Simulation summary

Crystal, Case, Functional, Remark, Result
unsupported 6-cation-layer ZrO2 (100) slab cleaved from the antipolar Pbca phase, "bare surfaces, 2 × 1 lateral supercell, indices for lattice parameters 10.1, 5.3 and 5.1 Å", HSE06 on r2SCAN+rVV10 geometries, not checked against measurements, surface energy (mean of both faces) 1.6 J/m²; total energy relative to the bulk m-phase (P21/c) 506.5 meV per cation; ΔE_bulk of the parent phase relative to the m-phase (P21/c) 55.1 meV per cation; absolute vacuum-level difference between the two surfaces 0.00 eV
unsupported 8-cation-layer HfO2 (101) slab cleaved from the tetragonal P42/nmc phase, "clean slab, indexed to a 3.6 × 3.6 × 5.2 Å bulk cell", PBEsol on r2SCAN+rVV10 geometries, not checked against measurements, surface energy (mean of both faces) 1.2 J/m²; total energy relative to the bulk m-phase (P21/c) 351.3 meV per cation; ΔE_bulk of the parent phase relative to the m-phase (P21/c) 134.8 meV per cation; absolute vacuum-level difference between the two surfaces 0.00 eV
Pca2_1 Hf0.5Zr0.5O2 (101) slab in vacuum (8 cation layers), "polar axis c, Hf and Zr in alternate planes, with 1 × (O replaced by N on the positive face and H⁺ added on the negative face) per 37 Å² cell", one-shot HSE06 on r2SCAN+rVV10 orbitals and geometries, not checked against measurements, "surface energy (mean of both faces, relative to the crystal and free NH3 and H2O at 0 K) 1.9 J/m²; energy above the monoclinic bulk (space group P21/c), with NH3 and H2O referenced to the free molecules at 0 K 612.2 meV per cation; ΔE_bulk of the parent phase relative to the m-phase (P21/c) 66.1 meV per cation; reaction energy ΔE_r of the bare film with NH3, releasing H2O, per pair of charges placed on the faces (negative if exothermic) 0.454 eV"